First-principles data

1. Rh5Ni [P4/mmm]: DFT-PBEsol bulk elastic modulus 284 GPa